Simulation summary

Compound & Symmetry & Case & Functional & Remark & Result \\
\hline
disodium tetrasulfide(001) surface & I-42d, #122 & top layer 2 S, then Na, 2 S and 2 Na, from the bulk band edges & HSE06 & - & E_vac − E_CBM 3.02 eV \\
beta-gallium sesquioxide & - & sulfur–beryllium defect pair (S_O–Be_Ga) & PBE0 & - & trap level E_t − E_v (+3/+1) 2.17 eV; trap level E_t − E_v (+1/-1) 2.48 eV \\
wurtz-stannite Cu2CdSiS4 & - & silicon on the copper site (Si_Cu) & r2SCAN with HSE06 band edges & - & zero-phonon line for hole capture in charge state -1 1.30 eV; d_FC (hole capture, initial charge state -1) 0.44 eV; PL band maximum ħω_max for radiative capture of a VBM hole in charge state -1 0.86 eV; full width at half maximum of the emission band at 300 K for hole capture at charge -1 0.36 eV \\
copper monoxide(101) surface & P42/mmc, #131 & top layer O, then 2 Cu & r²SCAN & - & depth of empty surface states below the conduction band minimum 0.14 eV; mean of the two principal surface stresses (tension positive) 0.6 N/m \\
tetragonal Nb5Ge3(110) surface & - & top layer a half layer of Ge, then 2 Nb & r²SCAN & - & Δz of surface Ge (positive away from the slab center) -0.09 angstrom \\
NdPS & Pnma, #62 & - & r2SCAN with HSE06 band edges & - & p-type doping limit above the VBM -0.57 eV; n-type doping limit below the CBM -1.15 eV \\
YWN3 & P21/m, #11 & manganese-on-tungsten substitution (Mn_W) & r2SCAN with HSE06 band edges & further charges may be stable & N_unpaired (q = 0) 1; N_unpaired (q = -1) 2; N_unpaired (q = -2) 3 \\
cubic lead(II) titanate(310) surface & - & top layer a half layer of O, then PbTiO, from the bulk band edges & HSE06 & - & E_vac − E_CBM 3.08 eV \\
ordered BeSn0.5Ge0.5As2 & I-4, #82 & lithium-on-beryllium substitution (Li_Be), growth environment most conducive to this defect, lattice site 2c (0, 0.5, 0.25) & r2SCAN with HSE06 band edges & - & E_form at the VBM (q = 0) 0.99 eV; E_form at the VBM (q = -1) 1.02 eV \\
c-diindium trioxide & - & zirconium-on-indium substitution (Zr_In), crystallographic site 24d, x/a = 0.28, y/b = 0, z/c = 0.25 & r2SCAN with HSE06 band edges & Its formation energy is below zero at every Fermi level, so either the crystal takes up this defect in bulk, or a competing phase that would limit it isn't listed & trap depth E_c − E_t (+1/0) 0.03 eV \\
BaTb2S4 & Pnma, #62 & sulfur interstitial (S_i) & HSE06 & 4f levels left out & trap level E_t − E_v (+2/0) 0.30 eV; trap depth E_c − E_t (+2/0) 2.28 eV; trap level E_t − E_v (0/-2) 2.15 eV; trap depth E_c − E_t (0/-2) 0.42 eV \\
MgRuO4(001) surface & Pnc2, #30 & top layer 2 O, then Mg & r²SCAN & - & workfunction 5.17 eV \\